DFT results

Ba2 Bi2 Se5 in P-3m1, no. 164
functional: HSE06
computed VBM–CBM gap: 1.06 eV